Calculated properties

Calculations on outward diffusion of F at the Al-terminated γ-TiAl(110) surface (indices of the four-atom cell, 1.5 F atoms/nm², from its most stable site up to 2.15 Å deep to that on the surface) with BEEF-vdW + harmonic transition-state theory on rescaled rev-vdW-DF2 geometries and vibrations (remark: not checked against measurements) yield a decimal logarithm of the rate constant k in reciprocal seconds at 200 °C of 8.3, a decimal logarithm of the rate constant k in reciprocal seconds at 300 °C of 9.1 and a decimal logarithm of the rate constant k in reciprocal seconds at 400 °C of 9.7.